* clean Pt(111) surface, surface Pt atom (bonded to 9 Pt, and to F of the adsorbate; level with the adsorbate-free surface's top heavy atom) beside the adsorbed product of the step MoF6 → MoF5* + F*, adsorbate coverage of 0.94 per nm²: r2SCAN+rVV10 (remark: the program warned about the relaxation's electronic state; the product may have lower forms) smallest bond length d(Pt–Pt) 2.78 Å, largest bonded Pt–Pt distance 2.83 Å, platinum–fluorine bond distance to the adsorbate 1.95 Å